Calculated properties

Ta5N6 (space group P63/mcm), interstitial Ir (Ir_{i}) diffusion; r²SCAN; Bader charge of Ir (in the lowest state): -0.18 e; magnetic moment of Ir (in the lowest state): 0 μB; relaxation volume (in the lowest state): 16.6 Å³; shortest Ir-N distance (in the lowest state): 1.98 Å; shortest Ir-Ta distance (in the lowest state): 2.57 Å
zirconium carbide (ZrC) (space group Fm-3m), vacancy-mediated migration of Ir, on the Zr sublattice, in a pair with one Zr vacancy; r²SCAN; Bader charge of Ir (in the lowest state): -0.15 e; magnetic moment of Ir (in the lowest state): 0 μB; relaxation volume (in the lowest state): -8.8 Å³; shortest Ir-C distance (in the lowest state): 2.11 Å
V2N (space group P-31m), Ir migration by the vacancy mechanism, on V's site, paired with a vacancy of V; r²SCAN; Bader charge of Ir (at the transition state): -0.54 e; magnetic moment of Ir (at the transition state): 0.03 μB; relaxation volume (at the transition state): 2.1 Å³; shortest Ir-N distance (at the transition state): 2.02 Å; shortest Ir-V distance (at the transition state): 2.63 Å
m-zirconia, Ir substituting for Zr, charge -3, atom: Ir with 4 O at 2.00 to 2.08 Å and 2 Zr at 2.68 to 2.78 Å, part of the defect; r²SCAN; Bader charge of Ir (ground state): 0.57 e
titanium trialuminide (TiAl3) (space group I4/mmm), vacancy-mediated migration of Ir, starting from an Ir_Al–V_Al pair, whose minimum-energy arrangement puts Ir on the Ti sublattice; r²SCAN; Bader charge of Ir (in the lowest state): -3.47 e; magnetic moment of Ir (in the lowest state): 0 μB; relaxation volume (in the lowest state): -7.5 Å³; shortest Ir-Al distance (in the lowest state): 2.55 Å; shortest Ir-Ti distance (in the lowest state): 2.72 Å
OsAl (space group Pm-3m), Ir substituting for Al; r²SCAN; Bader charge of Ir: -0.31 e; magnetic moment of Ir: 0.89 μB; relaxation volume: 3.0 Å³; shortest Ir-Os distance: 2.61 Å; shortest Ir-Al distance: 3.00 Å
bare Ir(111), surface Ir atom (bonded to 9 Ir, and to Mo of the adsorbate; 0.2 Å above the adsorbate-free surface's top heavy atom; one of 2 alike) beside the adsorbed product of the step MoCl4* → MoCl3* + Cl* (earlier: MoCl5 dissociates at its bond to Cl), coverage 0.98 per nm²; r2SCAN on r2SCAN+rVV10 geometries (remark: the product may have lower forms); Bader charge of Ir (ground state): -0.23 e; Bader charge of Ir (with the core hole, counting its charge): -0.38 e
an extra Ir atom in amorphous SiO2 of ordinary density, built by bond switching, charge 0, mean over cells; r²SCAN (remark: the glass is a bond-switching model); Bader charge of Ir (at the transition state of migration): -0.07 e; net spin moment (at the transition state of migration): 1 μB; distance from Ir to its nearest atom (at the transition state of migration): 2.10 Å; strain energy of the glass (at the transition state of migration): 2.13 eV